First-principles data

[r2SCAN+rVV10] (110)-oriented ZnF₂ surface, top Zn atom (originally bonded to 5 F) carrying 1 THF, 1.65 nm² surface cell: Zn Bader charge = 1.52 e, net Bader charge of all ligands = 0.11 e, outward atomic displacement of Zn = 0.14 Å, shortest Zn–surface bond length = 2.03 Å, number of bonds anchoring the zinc atom to the surface that remain = 5
[r2SCAN+rVV10] BiSbTe₃ [P2/m, No. 10], Zn interstitial, ordered alloy: Bader charge of the Zn atom in charge state +2 = 0.57 e, Bader charge of the Zn atom in charge state 0 = 0.44 e